Calculated properties

Calculations on Cs6CaGe8 (Pa-3) with r²SCAN yield a bulk modulus of 11 GPa.

With r²SCAN, we obtain for a neutral vacant indium site in Hf4Nb2Pt6In4SnSb (C2) (under indium-rich conditions) a formation energy of 2.9 eV.

Calculations on the (0001) surface plane of Mg13Al2O16 (R-3m) with r²SCAN yield a surface energy of 2.6 J/m2.

With r2SCAN+rVV10, we obtain for Na2Zr6C5 (P-3m1) (remark: the magnetic order is undecided) a largest atomic moment of 0.21 μB, a magnetisation of 0.08 T and a size of the spin polarisation at Fermi level of 0.00 %.

With r²SCAN, we obtain for the (0 0 1) surface plane of LiAuO2 (P42/mmc) a surface energy of 1.1 J/m2.

Calculations on K2NiCu4F2 (P4/nmm) with r²SCAN (remark: the magnetic order is undecided) yield a largest atomic moment of 0.06 μB, a magnetisation of 0.00 T, a size of the spin polarisation at Fermi level of 5 % and a lead of parallel spins over the best other order of 0.0 meV per magnetic atom.

With r²SCAN, we obtain for the (1 0 0) surface plane of Ni3CuZn4 (P4/mmm) (spin polarisation off) a work function of 4.2 eV.

With r²SCAN, we obtain for FeCo2B (Pnma) a density of 8.05 g/cm³, an energy above competing phases of 74 meV/atom, a cohesive energy of 5.26 eV/atom and a states at Fermi level of 0.59 per eV per atom.